Relaxed structures from a DFT study of the C54 TiSi2(001) / 7 atomic planes of N-terminated rock-salt TaN(111) / C54 TiSi2(001) junction

They can include metastable forms and reference structures, such as a clean host or a free molecule. Learned potentials proposed many of the starting structures, and made any amorphous part.

The stack (28 N, 60 Si, 21 Ta and 30 Ti atoms), relaxed in r2SCAN under constraints:
139
Lattice="8.2271 0 0 -4.1135 7.1532 0 0 0 42" pbc="T T F"
Ti 0.298 0.854 6.5
Si 3.075 0.854 6.5
Si 5.748 0.854 6.5
Si -1.038 3.239 6.5
Si 1.635 3.239 6.5
Ti 4.412 3.239 6.5
Si -2.479 5.623 6.5
Ti 0.298 5.623 6.5
Si 3.075 5.623 6.5
Si -0.422 2.047 8.631
Ti 2.355 2.047 8.631
Si 5.132 2.047 8.631
Ti -1.759 4.431 8.631
Si 1.018 4.431 8.631
Si 3.691 4.431 8.631
Si -3.095 6.815 8.631
Si -0.422 6.815 8.631
Ti 2.355 6.815 8.631
Si 1.617 0.852 10.779
Ti 4.404 0.868 10.77
Si 7.195 0.86 10.81
Ti 0.306 3.221 10.756
Si 3.082 3.243 10.778
Si 5.742 3.218 10.801
Si -1.049 5.624 10.765
Si 1.652 5.63 10.762
Ti 4.413 5.625 10.774
Si -0.443 4.418 12.815
Si 1.002 6.785 12.821
Si 1.019 2.01 12.91
Si 3.709 2.093 12.923
Ti 2.312 4.416 12.911
Si 5.116 4.402 12.893
Si 3.667 6.831 12.922
Ti -1.719 6.852 12.919
Ti 6.448 2.014 13.034
Ti 0.278 5.547 14.928
Si -2.585 5.737 14.926
Si 3.052 1.114 15.027
Si 1.495 3.101 15.034
Si 6.045 0.445 15.088
Si -1.174 3.38 15.071
Si 3.089 5.473 15.058
Ti 4.414 3.298 15.169
Ti 0.33 0.856 15.288
N 3.743 1.449 16.694
N 0.896 2.542 16.745
N 6.086 3.26 16.705
N 3.277 4.641 16.718
N -2.815 6.724 16.742
N 6.728 0.572 16.789
N 0.38 5.696 16.902
Ta -1.523 5.179 17.191
Ta 1.994 1.201 17.984
Ta -0.897 2.155 18.034
Ta 4.348 3.164 18
Ta 1.506 4.261 17.987
Ta 3.782 6.314 18.046
Ta 4.99 0.159 18.056
N 3.801 1.533 19.35
N 6.735 0.512 19.44
N 0.89 2.535 19.362
N 6.005 3.144 19.449
N 3.19 4.586 19.355
N 0.695 5.687 19.489
N -2.935 6.936 19.482
Ta -0.433 4.059 20.167
Ta 5.158 4.924 20.185
Ta -0.972 6.803 20.195
Ta 2.62 2.873 20.565
Ta 0.096 0.814 20.975
Ta 5.669 1.711 20.968
Ta 2.129 6.108 20.974
N 4.574 0.076 21.685
N -0.764 2.611 21.657
N -1.496 5.27 21.721
N 4.095 5.964 21.698
N 2.068 1.195 21.797
N 4.392 3.241 21.796
N 1.454 4.226 21.788
Ta 0.895 2.599 23.14
Ta -2.062 3.588 23.129
Ta 3.254 4.532 23.144
Ta 0.252 5.596 23.105
Ta -2.628 6.617 23.136
Ta 3.754 1.505 23.168
Ta 6.768 0.453 23.9
N -0.856 2.31 24.25
N 4.813 0.038 24.405
N 2.038 1.241 24.444
N 4.387 3.143 24.449
N 1.463 4.369 24.404
N -1.529 5.293 24.385
N 3.988 6.129 24.454
Ti -0.956 7.066 25.86
Ti 3.219 4.573 25.989
Si 4.495 2.339 26.131
Si 0.676 4.267 26.08
Si -1.888 4.697 26.122
Si 5.717 0.138 26.214
Si 1.901 2.132 26.16
Ti -0.913 2.215 26.236
Si -3.658 6.741 26.159
Ti 5.29 3.44 28.248
Ti 1.141 5.776 28.183
Ti 1.121 1.002 28.261
Si 3.919 1.024 28.28
Si 2.481 3.409 28.288
Si -1.661 5.848 28.271
Si 3.912 5.751 28.262
Si 6.595 1.023 28.355
Si -0.177 3.394 28.383
Si 0.443 2.211 30.429
Ti 3.206 2.217 30.433
Si 5.96 2.224 30.416
Ti -0.919 4.622 30.432
Si 1.873 4.607 30.386
Si 4.532 4.603 30.408
Si -2.236 6.992 30.415
Si 0.414 6.977 30.381
Ti 3.207 6.967 30.42
Si -0.188 1.025 32.562
Si 2.485 1.025 32.562
Ti 5.262 1.025 32.562
Si -1.628 3.409 32.562
Ti 1.149 3.409 32.562
Si 3.926 3.409 32.562
Ti -2.965 5.794 32.562
Si -0.188 5.794 32.562
Si 2.485 5.794 32.562
Ti -0.908 2.217 34.694
Si 1.869 2.217 34.694
Si 4.542 2.217 34.694
Si -2.245 4.602 34.694
Si 0.428 4.602 34.694
Ti 3.205 4.602 34.694
Si -3.685 6.986 34.694
Ti -0.908 6.986 34.694
Si 1.869 6.986 34.694

The stack (28 N, 60 Si, 21 Ta and 30 Ti atoms), relaxed in r2SCAN under constraints:
139
Lattice="8.2271 0 0 -4.1135 7.1532 0 0 0 42" pbc="T T F"
Ti 0.298 0.854 5.536
Si 3.075 0.854 5.536
Si 5.748 0.854 5.536
Si -1.038 3.239 5.536
Si 1.635 3.239 5.536
Ti 4.412 3.239 5.536
Si -2.479 5.623 5.536
Ti 0.298 5.623 5.536
Si 3.075 5.623 5.536
Si -0.422 2.047 7.667
Ti 2.355 2.047 7.667
Si 5.132 2.047 7.667
Ti -1.759 4.431 7.667
Si 1.018 4.431 7.667
Si 3.691 4.431 7.667
Si -3.095 6.815 7.667
Si -0.422 6.815 7.667
Ti 2.355 6.815 7.667
Si 1.635 0.85 9.826
Si 7.205 0.833 9.789
Ti 4.417 0.852 9.826
Ti 0.297 3.232 9.816
Si 3.075 3.221 9.826
Si 5.745 3.248 9.778
Si -1.039 5.643 9.835
Si 1.63 5.63 9.82
Ti 4.407 5.632 9.808
Ti 6.434 2.028 11.867
Ti 2.345 4.425 11.946
Si 5.105 4.391 11.898
Si -0.414 4.458 11.943
Si 3.718 6.872 11.936
Si 0.997 2.002 11.961
Si 3.693 2.069 11.979
Si 1.011 6.78 11.987
Ti -1.72 6.87 12.027
Si -1.01 3.175 13.92
Si -2.636 5.618 13.917
Si 1.601 3.14 14.013
Si 2.953 5.778 13.956
Si 5.73 0.859 14.061
Ti 4.473 3.3 14.191
Ti 0.195 5.514 14.316
Ti 0.252 0.855 14.443
Si 3.044 1.113 14.49
N 4.929 3.406 16.164
N 2.964 1.119 16.315
Ta 6.397 2.05 16.276
N 0.147 2.208 16.285
N -0.405 5.41 16.253
N -3.768 6.636 16.303
N 2.362 4.374 16.388
Ta -2.4 5.162 16.421
N 5.81 0.259 16.584
Ta 1.156 0.941 17.515
Ta 3.403 2.942 17.473
Ta 0.627 3.934 17.456
Ta 2.842 6.015 17.55
Ta -0.001 6.967 17.588
N 2.916 1.165 18.912
N 5.043 2.833 18.93
N 0.106 2.237 18.973
N 2.248 4.228 18.954
N -0.289 5.241 18.993
N 4.378 6.626 18.976
N 1.664 7.142 19.122
Ta -1.437 3.554 19.519
Ta 4.203 4.618 19.699
Ta -1.884 6.388 19.692
Ta 1.745 2.477 20.175
Ta 4.746 1.329 20.422
Ta 7.39 0.459 20.47
Ta 1.199 5.659 20.522
N 6.559 2.252 21.139
N -2.368 4.855 21.214
N -0.436 6.823 21.197
N 1.167 0.788 21.332
N 3.531 2.884 21.349
N 3.178 5.614 21.25
N 0.59 3.813 21.383
Ta 5.274 3.202 22.627
Ta -0.641 5.192 22.633
Ta 2.874 1.113 22.687
Ta 0.008 2.199 22.665
Ta 2.373 4.15 22.696
Ta -3.517 6.234 22.651
Ta 5.875 0.058 23.379
N 6.473 1.906 23.753
N 0.579 3.968 23.948
N -2.42 4.901 23.885
N -0.183 6.797 23.92
N 1.157 0.847 23.968
N 3.5 2.747 23.979
N 3.095 5.767 23.998
Ti -1.829 6.664 25.383
Ti 2.331 4.168 25.532
Si -0.218 3.872 25.609
Si 5.459 4.301 25.634
Si 1.008 1.726 25.679
Ti 6.421 1.826 25.746
Si 3.61 1.941 25.657
Si 3.727 6.308 25.696
Si 0.72 6.91 25.723
Ti 0.264 5.38 27.698
Ti 0.236 0.599 27.781
Si 3.035 0.625 27.803
Si 1.593 3.003 27.812
Ti 4.406 3.041 27.773
Si -2.539 5.445 27.796
Si 3.022 5.352 27.79
Si 5.714 0.627 27.873
Si -1.062 2.993 27.903
Si 5.078 1.823 29.936
Si 0.99 4.209 29.906
Si 3.652 4.204 29.931
Si -3.116 6.592 29.936
Si -0.468 6.577 29.901
Ti 2.325 6.57 29.94
Si -0.439 1.811 29.95
Ti 2.324 1.817 29.956
Ti -1.801 4.222 29.955
Si 1.604 0.625 32.083
Ti 4.381 0.625 32.083
Si 7.158 0.625 32.083
Ti 0.268 3.009 32.083
Si 3.045 3.009 32.083
Si 5.718 3.009 32.083
Si -1.069 5.394 32.083
Si 1.604 5.394 32.083
Ti 4.381 5.394 32.083
Si 0.988 1.817 34.215
Si 3.661 1.817 34.215
Ti 6.438 1.817 34.215
Si -0.453 4.202 34.215
Ti 2.324 4.202 34.215
Si 5.101 4.202 34.215
Ti -1.789 6.586 34.215
Si 0.988 6.586 34.215
Si 3.661 6.586 34.215

The stack (28 N, 60 Si, 21 Ta and 30 Ti atoms), relaxed in r2SCAN under constraints:
139
Lattice="8.2271 0 0 -4.1135 7.1532 0 0 0 42" pbc="T T F"
Ti 0.298 0.854 6.5
Si 3.075 0.854 6.5
Si 5.748 0.854 6.5
Si -1.038 3.239 6.5
Si 1.635 3.239 6.5
Ti 4.412 3.239 6.5
Si -2.479 5.623 6.5
Ti 0.298 5.623 6.5
Si 3.075 5.623 6.5
Si -0.422 2.047 8.631
Ti 2.355 2.047 8.631
Si 5.132 2.047 8.631
Ti -1.759 4.431 8.631
Si 1.018 4.431 8.631
Si 3.691 4.431 8.631
Si -3.095 6.815 8.631
Si -0.422 6.815 8.631
Ti 2.355 6.815 8.631
Si 1.616 0.852 10.779
Ti 4.405 0.867 10.77
Si 7.194 0.861 10.81
Ti 0.305 3.222 10.757
Si 3.081 3.243 10.777
Si 5.743 3.218 10.802
Si -1.049 5.624 10.765
Si 1.65 5.63 10.763
Ti 4.412 5.626 10.773
Si -0.441 4.422 12.818
Si 1.004 6.786 12.824
Si 1.019 2.009 12.91
Si 3.707 2.09 12.918
Ti 2.312 4.415 12.91
Si 5.116 4.405 12.889
Si 3.667 6.833 12.922
Ti -1.718 6.852 12.919
Ti 6.447 2.014 13.035
Ti 0.28 5.549 14.936
Si -2.576 5.736 14.929
Si 3.052 1.11 15.021
Si 1.491 3.102 15.036
Si 6.049 0.447 15.097
Si -1.166 3.378 15.069
Si 3.089 5.471 15.052
Ti 4.419 3.293 15.155
Ti 0.335 0.852 15.288
N 3.748 1.442 16.68
N 0.896 2.533 16.744
N 6.104 3.265 16.696
N 3.279 4.629 16.697
N -2.809 6.714 16.734
N 6.732 0.575 16.802
N 0.382 5.69 16.916
Ta -1.518 5.18 17.207
Ta 2.001 1.193 17.98
Ta -0.891 2.159 18.045
Ta 4.36 3.148 17.977
Ta 1.511 4.249 17.988
Ta 3.778 6.303 18.035
Ta 5.003 0.156 18.066
N 3.821 1.521 19.317
N 3.2 4.528 19.283
N 0.877 2.543 19.355
N 6.023 3.179 19.439
N 6.724 0.482 19.464
N 0.711 5.702 19.515
N -2.948 6.933 19.47
Ta -0.421 4.103 20.219
Ta 5.095 4.932 20.163
Ta -0.985 6.815 20.234
Ta 2.603 2.857 20.547
Ta 0.067 0.825 20.965
Ta 5.684 1.788 20.977
Ta 1.949 6.167 21.139
N -1.591 5.298 21.639
N 3.978 6.007 21.641
N 4.555 0.169 21.702
N 2.064 1.179 21.729
N -0.729 2.636 21.683
N 4.4 3.283 21.745
N 1.561 4.188 21.727
Ta -2.028 3.674 23.106
Ta 3.3 4.536 23.143
Ta -2.69 6.624 23.079
Ta 3.782 1.559 23.162
Ta 0.953 2.583 23.151
Ta 6.798 0.602 24.159
N 2.028 1.155 24.311
N -0.759 2.532 24.349
N 4.523 3.231 24.327
Ta 0.334 5.539 24.292
N 3.902 6.17 24.312
N 4.753 0.391 24.544
N 1.766 4.056 24.519
N -1.72 5.334 24.464
Ti 3.073 0.736 26.059
Si 4.411 3.041 26.118
Si 1.91 3.251 26.217
Si -2.321 5.55 26.176
Ti 3.086 5.558 26.183
Ti -0.945 2.938 26.273
Si 5.696 0.781 26.431
Si 0.422 0.523 26.488
Si 0.343 5.418 26.702
Ti 5.179 4.289 28.328
Ti 1.068 1.959 28.411
Si 2.408 4.334 28.449
Si -1.714 6.701 28.445
Si 3.849 1.936 28.454
Si 6.509 1.9 28.501
Si 3.796 6.647 28.497
Si -0.345 4.207 28.582
Ti 1.065 6.726 28.578
Si 1.765 0.721 30.574
Ti 7.215 0.718 30.624
Si 4.395 0.758 30.634
Si 0.344 3.08 30.64
Ti 3.104 3.115 30.622
Si 5.882 3.124 30.588
Ti -1.008 5.503 30.621
Si 1.791 5.478 30.632
Si 4.457 5.471 30.582
Si -0.284 1.917 32.762
Si 2.389 1.917 32.762
Ti 5.166 1.917 32.762
Si -1.724 4.301 32.762
Ti 1.053 4.301 32.762
Si 3.83 4.301 32.762
Ti -3.061 6.686 32.762
Si -0.284 6.686 32.762
Si 2.389 6.686 32.762
Si 0.332 0.725 34.894
Ti 3.109 0.725 34.894
Si 5.886 0.725 34.894
Ti -1.004 3.109 34.894
Si 1.773 3.109 34.894
Si 4.446 3.109 34.894
Si -2.341 5.494 34.894
Si 0.332 5.494 34.894
Ti 3.109 5.494 34.894

The stack (28 N, 58 Si, 21 Ta and 29 Ti atoms), relaxed in r2SCAN under constraints:
136
Lattice="8.2271 0 0 -4.1135 7.1532 0 0 0 42" pbc="T T F"
Ti 0.298 0.854 6.5
Si 3.075 0.854 6.5
Si 5.748 0.854 6.5
Si -1.038 3.239 6.5
Si 1.635 3.239 6.5
Ti 4.412 3.239 6.5
Si -2.479 5.623 6.5
Ti 0.298 5.623 6.5
Si 3.075 5.623 6.5
Si -0.422 2.047 8.631
Ti 2.355 2.047 8.631
Si 5.132 2.047 8.631
Ti -1.759 4.431 8.631
Si 1.018 4.431 8.631
Si 3.691 4.431 8.631
Si -3.095 6.815 8.631
Si -0.422 6.815 8.631
Ti 2.355 6.815 8.631
Si 1.629 0.834 10.799
Ti 4.42 0.836 10.755
Si 7.194 0.859 10.777
Ti 0.3 3.24 10.775
Si 3.065 3.24 10.764
Si 5.767 3.243 10.761
Si -1.032 5.627 10.809
Si 1.617 5.621 10.779
Ti 4.404 5.637 10.77
Si 3.669 2.031 12.815
Si 5.116 4.398 12.817
Si 1.003 2.015 12.893
Ti 6.425 2.031 12.913
Si -0.447 4.446 12.923
Ti 2.396 4.468 12.918
Si 1.022 6.78 12.909
Si 3.708 6.865 12.923
Ti -1.778 6.783 13.028
Ti 4.392 3.162 14.925
Si 1.525 3.354 14.924
Si 5.608 0.712 15.038
Si 3.062 5.882 15.027
Si 2.949 0.987 15.065
Si -1.027 3.086 15.064
Si -2.187 5.217 15.08
Ti 0.305 0.915 15.175
Ti 0.328 5.626 15.287
N 1.968 0.875 16.711
N -0.841 2.254 16.731
N 1.304 4.343 16.732
N 3.754 6.223 16.701
N 5.015 0.16 16.762
N -1.492 5.344 16.775
N 4.508 3.288 16.901
Ta 2.596 2.794 17.175
Ta 0.243 0.792 18.012
Ta 5.617 1.864 18.011
Ta -0.328 3.927 18.038
Ta 4.993 4.919 18.044
Ta 2.017 5.968 17.982
Ta -0.896 6.929 18.035
N 5.025 0.15 19.394
N -0.913 2.232 19.389
N 1.213 4.515 19.437
N -1.494 5.277 19.427
N 3.808 6.311 19.368
N 1.9 0.777 19.459
N 4.781 3.267 19.48
Ta 3.668 1.65 20.235
Ta 1.067 2.552 20.244
Ta 3.152 4.391 20.203
Ta 6.789 0.516 20.648
Ta 0.21 5.675 20.79
Ta -1.972 3.674 20.888
Ta -2.643 6.452 20.891
N 4.541 4.811 21.67
N 3.29 0.096 21.788
N 0.331 0.906 21.83
N 5.557 1.886 21.819
N 2.654 2.869 21.773
N -0.036 3.763 21.811
N 2.121 5.957 21.785
Ta 5.055 0.212 23.126
Ta -1.201 5.316 23.131
Ta 2.099 1.202 23.167
Ta -0.802 2.209 23.207
Ta 4.446 3.293 23.155
Ta 1.575 4.304 23.182
Ta 3.83 6.273 23.231
N 5.152 4.943 24.272
N 0.341 0.829 24.419
N 5.663 1.922 24.437
N 2.674 2.9 24.386
N -0.137 3.869 24.392
N 1.992 6.046 24.42
N -0.831 6.979 24.423
Ti -2.03 5.804 25.762
Ti 0.701 6.963 25.81
Si 5.388 2.58 26.042
Si 0.413 0.412 26.136
Si 2.901 2.506 26.061
Si -0.05 4.315 26.091
Si 1.072 3.431 27.936
Si -0.392 5.999 27.947
Ti 2.323 1.095 27.978
Si 5.278 1.12 27.984
Ti -1.687 3.59 28.014
Si 3.829 3.705 27.952
Si -3.141 5.853 28.05
Ti 2.39 5.907 27.965
Si -0.419 1.293 28.056
Si 1.669 2.35 30.12
Ti 4.438 2.359 30.062
Ti 0.352 4.741 30.076
Si 3.102 4.732 30.116
Si -2.433 4.763 30.139
Ti -3.779 7.135 30.124
Si -1.015 7.108 30.115
Si 1.683 7.119 30.12
Si -0.989 2.397 30.167
Si 1.056 1.168 32.267
Si 3.729 1.168 32.267
Ti 6.506 1.168 32.267
Si -0.384 3.553 32.267
Ti 2.393 3.553 32.267
Si 5.17 3.553 32.267
Ti -1.721 5.937 32.267
Si 1.056 5.937 32.267
Si 3.729 5.937 32.267
Ti 0.336 2.36 34.398
Si 3.113 2.36 34.398
Si 5.786 2.36 34.398
Si -1 4.745 34.398
Si 1.673 4.745 34.398
Ti 4.45 4.745 34.398
Si -2.441 7.129 34.398
Ti 0.336 7.129 34.398
Si 3.113 7.129 34.398

The stack (28 N, 56 Si, 21 Ta and 28 Ti atoms), relaxed in r2SCAN under constraints:
133
Lattice="8.2271 0 0 -4.1135 7.1532 0 0 0 42" pbc="T T F"
Ti 0.509 0.182 6.5
Si 3.286 0.182 6.5
Si 5.959 0.182 6.5
Si -0.828 2.566 6.5
Si 1.845 2.566 6.5
Ti 4.622 2.566 6.5
Si -2.268 4.951 6.5
Ti 0.509 4.951 6.5
Si 3.286 4.951 6.5
Si -0.211 1.374 8.631
Ti 2.566 1.374 8.631
Si 5.343 1.374 8.631
Ti -1.548 3.759 8.631
Si 1.229 3.759 8.631
Si 3.902 3.759 8.631
Si -2.884 6.143 8.631
Si -0.211 6.143 8.631
Ti 2.566 6.143 8.631
Si -0.853 5.01 10.715
Si 1.826 0.146 10.787
Ti 4.637 0.201 10.761
Si 7.422 0.203 10.813
Ti 0.536 2.533 10.786
Si 3.333 2.533 10.797
Si 6.001 2.541 10.798
Si 1.823 4.962 10.8
Ti 4.615 4.962 10.78
Si -0.092 3.982 12.733
Si 5.253 3.655 12.82
Ti 2.531 3.707 12.912
Si 3.82 6.132 12.935
Si 1.277 1.286 13.022
Ti 6.748 1.42 13.035
Ti -1.539 6.076 12.97
Si 1.209 6.199 12.984
Si 3.971 1.258 13.057
Si -1.577 4.08 14.735
Si 0.69 2.856 14.762
Si -3.006 6.737 14.816
Si 2.562 5.243 14.886
Ti 4.239 2.903 15.047
Ti 0.748 7.151 15.325
N 5.938 3.734 16.403
N 3.652 1.679 16.529
N 0.599 2.698 16.518
N 3.058 4.819 16.527
N -2.954 6.858 16.54
N 6.36 0.635 16.613
N 0.068 5.852 16.727
Ta 1.824 1.376 17.741
Ta -1.177 2.359 17.717
Ta 1.327 4.334 17.746
Ta 4.188 3.396 17.77
Ta -1.69 5.529 17.778
Ta 3.544 6.546 17.772
Ta 4.7 0.384 17.943
N 0.558 2.564 19.123
N 5.863 3.839 19.103
N 3.182 4.908 19.06
N 6.558 0.749 19.219
N 3.502 1.72 19.204
N -2.96 6.888 19.166
N -0.347 6.143 19.34
Ta -0.469 4.173 20.079
Ta 1.654 6.048 20.113
Ta 2.349 3.247 20.156
Ta 5.308 2.115 20.368
Ta 4.722 5.195 20.511
Ta 2.706 0.109 20.693
Ta 0.067 0.952 20.663
N 4.725 0.38 21.539
N 1.822 1.847 21.515
N 1.162 4.456 21.527
N -1.201 2.469 21.61
N 4.032 3.403 21.625
N -1.692 5.272 21.571
N 3.275 6.406 21.61
Ta -0.016 5.763 22.823
Ta 0.533 2.746 22.923
Ta 6.375 0.665 23.005
Ta 3.482 1.692 22.977
Ta 5.826 3.734 23.031
Ta 2.861 4.737 23.01
Ta -3.02 6.597 22.992
N 4.608 0.26 24.112
N 1.661 1.351 24.094
N 4.032 3.412 24.237
N 1.039 4.463 24.193
N -1.643 5.438 24.161
N 3.433 6.457 24.209
N -1.197 2.379 24.347
Ti -0.249 6.134 25.432
Ti 0.414 3.289 25.699
Si 1.867 0.837 25.803
Si 3.693 6.688 25.922
Si 6.284 2.057 26.023
Si 3.97 3.327 25.99
Ti -2.101 4.732 27.73
Si 0.69 4.916 27.696
Si 3.382 4.921 27.682
Si -0.72 7.129 27.741
Ti 6.199 0.085 27.778
Ti 2.12 2.432 27.811
Si -0.571 2.498 27.938
Si 4.737 2.168 27.985
Si -3.264 7.151 27.976
Si 2.827 1.199 29.948
Si 1.329 3.631 29.945
Ti 4.122 3.631 29.945
Ti 0.034 1.212 30.005
Si 5.496 1.163 30.028
Si -1.338 3.621 29.952
Si -2.742 5.944 29.988
Ti 0.018 5.968 29.989
Si 2.816 6.024 29.961
Ti 2.093 0.024 32.125
Si 4.87 0.024 32.125
Si 7.543 0.024 32.125
Si 0.757 2.409 32.125
Si 3.43 2.409 32.125
Ti 6.207 2.409 32.125
Si -0.684 4.793 32.125
Ti 2.093 4.793 32.125
Si 4.87 4.793 32.125
Si 1.373 1.217 34.256
Ti 4.15 1.217 34.256
Si 6.927 1.217 34.256
Ti 0.036 3.601 34.256
Si 2.814 3.601 34.256
Si 5.486 3.601 34.256
Si -1.3 5.986 34.256
Si 1.373 5.986 34.256
Ti 4.15 5.986 34.256

One of the parted halves (28 N, 30 Si, 21 Ta and 15 Ti atoms), relaxed in r2SCAN with the first 18 atoms held:
94
Lattice="8.2271 0 0 -4.1135 7.1532 0 0 0 42" pbc="T T F"
Si -0.188 1.025 32.562
Si 2.485 1.025 32.562
Ti 5.262 1.025 32.562
Si -1.628 3.409 32.562
Ti 1.149 3.409 32.562
Si 3.926 3.409 32.562
Ti -2.965 5.794 32.562
Si -0.188 5.794 32.562
Si 2.485 5.794 32.562
Ti -0.908 2.217 34.694
Si 1.869 2.217 34.694
Si 4.542 2.217 34.694
Si -2.245 4.602 34.694
Si 0.428 4.602 34.694
Ti 3.205 4.602 34.694
Si -3.685 6.986 34.694
Ti -0.908 6.986 34.694
Si 1.869 6.986 34.694
N 6.122 3.473 16.821
N 0.388 5.663 16.828
N -2.752 6.734 16.836
N 3.788 1.471 16.934
N 0.816 2.615 16.926
N 3.286 4.631 16.939
N 6.742 0.523 17.023
Ta -1.49 5.288 17.168
Ta 4.961 0.145 17.884
Ta 2.035 1.24 17.906
Ta -0.912 2.256 17.863
Ta 4.356 3.213 17.905
Ta 1.493 4.251 17.9
Ta 3.832 6.308 17.891
N 3.867 1.561 19.468
N 0.854 2.471 19.462
N 6.002 3.159 19.456
N 3.152 4.645 19.473
N 0.703 5.707 19.463
N -2.946 6.969 19.473
N 6.74 0.502 19.586
Ta -0.427 4.054 20.14
Ta 5.148 4.964 20.162
Ta -0.957 6.816 20.16
Ta 2.622 2.894 20.42
Ta 0.111 0.85 20.984
Ta 5.653 1.73 20.981
Ta 2.122 6.1 20.985
N 4.573 0.081 21.693
N -0.77 2.629 21.67
N -1.5 5.279 21.718
N 4.086 5.991 21.709
N 2.07 1.233 21.823
N 4.358 3.244 21.823
N 1.467 4.215 21.81
Ta 0.897 2.61 23.148
Ta 6.151 3.604 23.13
Ta 0.245 5.604 23.107
Ta -2.628 6.633 23.139
Ta 3.748 1.522 23.17
Ta 3.246 4.543 23.15
Ta 6.764 0.472 23.862
N -0.862 2.31 24.256
N 4.821 0.047 24.412
N 1.456 4.373 24.411
N -1.529 5.302 24.383
N 2.038 1.248 24.458
N 4.38 3.158 24.461
N 3.965 6.153 24.471
Ti -0.953 7.06 25.864
Ti 3.221 4.569 26.006
Si 4.494 2.345 26.134
Si 0.671 4.272 26.076
Si -1.908 4.703 26.121
Si 5.708 0.158 26.2
Si 1.888 2.128 26.155
Ti -0.925 2.223 26.236
Si -3.639 6.718 26.165
Ti 1.142 5.78 28.173
Ti 1.114 1.001 28.258
Si 3.914 1.025 28.279
Si 2.474 3.406 28.29
Ti 5.285 3.44 28.254
Si -1.658 5.846 28.272
Si 3.905 5.753 28.266
Si 6.591 1.025 28.356
Si -0.181 3.395 28.385
Si 0.442 2.211 30.429
Ti 3.205 2.218 30.433
Si 5.958 2.223 30.416
Ti -0.92 4.623 30.434
Si 1.868 4.61 30.384
Si 4.532 4.604 30.409
Si -2.237 6.993 30.413
Si 0.413 6.978 30.378
Ti 3.206 6.969 30.42

One of the parted halves (28 N, 30 Si, 21 Ta and 15 Ti atoms), relaxed in r2SCAN with the first 18 atoms held:
94
Lattice="8.2271 0 0 -4.1135 7.1532 0 0 0 42" pbc="T T F"
Si -0.188 1.025 32.562
Si 2.485 1.025 32.562
Ti 5.262 1.025 32.562
Si -1.628 3.409 32.562
Ti 1.149 3.409 32.562
Si 3.926 3.409 32.562
Ti -2.965 5.794 32.562
Si -0.188 5.794 32.562
Si 2.485 5.794 32.562
Ti -0.908 2.217 34.694
Si 1.869 2.217 34.694
Si 4.542 2.217 34.694
Si -2.245 4.602 34.694
Si 0.428 4.602 34.694
Ti 3.205 4.602 34.694
Si -3.685 6.986 34.694
Ti -0.908 6.986 34.694
Si 1.869 6.986 34.694
N 0.229 0.869 17.008
N 5.56 1.822 17.022
N -0.257 3.866 16.971
N 4.891 4.923 16.979
N 2.067 6.005 17.024
N -0.914 7.05 17.001
N 2.621 2.905 17.101
Ta 1.989 1.18 17.823
Ta 4.89 0.115 17.904
Ta -0.948 2.306 17.887
Ta 4.466 3.248 17.873
Ta 1.401 4.338 17.863
Ta 3.866 6.304 17.855
Ta -1.504 5.262 18.124
N 6.098 3.293 19.296
N 0.52 5.706 19.297
N -2.864 6.807 19.285
N 6.735 0.507 19.43
N 3.801 1.573 19.378
N 0.922 2.514 19.371
N 3.166 4.583 19.391
Ta -0.362 4.059 20.327
Ta 5.146 4.872 20.353
Ta -1.004 6.858 20.354
Ta 2.632 2.875 20.595
Ta 0.125 0.79 20.863
Ta 5.687 1.71 20.88
Ta 2.146 6.097 20.875
N 4.653 0.078 21.686
N -0.779 2.539 21.661
N 4.071 6.011 21.724
N 2.085 1.146 21.801
N 4.429 3.255 21.804
N 1.41 4.247 21.783
N -1.489 5.264 21.813
Ta 0.905 2.56 23.115
Ta 6.167 3.573 23.142
Ta 3.228 4.543 23.134
Ta 0.266 5.604 23.11
Ta 3.786 1.515 23.157
Ta -2.628 6.625 23.158
Ta 6.774 0.451 23.916
N -0.833 2.298 24.249
N 4.82 0.043 24.403
N 2.054 1.25 24.436
N 4.388 3.148 24.447
N 1.462 4.351 24.394
N -1.519 5.289 24.412
N 3.98 6.121 24.461
Ti -0.953 7.063 25.865
Ti 3.224 4.571 25.987
Si 4.497 2.338 26.132
Si 0.685 4.253 26.076
Si -1.893 4.694 26.133
Si 5.719 0.142 26.217
Si 1.908 2.128 26.156
Ti -0.913 2.213 26.237
Si -3.645 6.731 26.167
Ti 1.142 5.773 28.178
Ti 1.124 1.002 28.261
Si 3.922 1.023 28.281
Si 2.482 3.408 28.288
Ti 5.291 3.438 28.25
Si -1.655 5.849 28.27
Si 3.91 5.751 28.265
Si 6.597 1.02 28.355
Si -0.176 3.389 28.384
Si 0.444 2.21 30.429
Ti 3.208 2.216 30.433
Si 5.962 2.223 30.417
Ti -0.918 4.62 30.43
Si 1.874 4.606 30.386
Si 4.533 4.602 30.409
Si -2.235 6.992 30.416
Si 0.415 6.975 30.38
Ti 3.208 6.967 30.42

One of the parted halves (30 Si and 15 Ti atoms), relaxed in r2SCAN with the first 18 atoms held:
45
Lattice="8.2271 0 0 -4.1135 7.1532 0 0 0 42" pbc="T T F"
Ti 0.298 0.854 6.5
Si 3.075 0.854 6.5
Si 5.748 0.854 6.5
Si -1.038 3.239 6.5
Si 1.635 3.239 6.5
Ti 4.412 3.239 6.5
Si -2.479 5.623 6.5
Ti 0.298 5.623 6.5
Si 3.075 5.623 6.5
Si -0.422 2.047 8.631
Ti 2.355 2.047 8.631
Si 5.132 2.047 8.631
Ti -1.759 4.431 8.631
Si 1.018 4.431 8.631
Si 3.691 4.431 8.631
Si -3.095 6.815 8.631
Si -0.422 6.815 8.631
Ti 2.355 6.815 8.631
Si 1.626 0.845 10.772
Ti 4.412 0.854 10.767
Si 7.199 0.861 10.77
Ti 0.298 3.238 10.767
Si 3.083 3.247 10.773
Si 5.739 3.231 10.771
Si -1.028 5.631 10.773
Si 1.625 5.615 10.773
Ti 4.411 5.622 10.767
Si 1.018 2.044 12.896
Si 3.691 2.047 12.895
Ti 6.468 2.046 12.934
Si -0.422 4.429 12.898
Ti 2.353 4.431 12.94
Si 5.131 4.429 12.894
Ti -1.757 6.814 12.939
Si 1.018 6.816 12.898
Si 3.693 6.817 12.894
Si 5.714 0.785 15.037
Ti 0.299 0.853 15.03
Si 3.121 0.932 15.031
Si 1.59 3.157 15.033
Ti 4.411 3.239 15.029
Si -1.005 3.305 15.037
Si -2.519 5.541 15.03
Ti 0.298 5.622 15.028
Si 3.115 5.706 15.031
